r²SCAN+U gives F7 Mn6 O5 (P1) an elastic constant C44 of 51.7 GPa, an elastic constant C55 of 56.9 GPa, an elastic constant C66 of 63.5 GPa, an elastic constant C14 of 3.2 GPa, an elastic constant C15 of -22.5 GPa and an elastic constant C16 of -43.8 GPa.